Computed values

MoSnS₄, freestanding sheet by PBEsol+DMFT → highest long-lived on-site d-electron moment in the paramagnetic (PM) phase 0.089 Bohr magnetons, largest equal-time local magnetic moment of any d shell 1.769 Bohr magnetons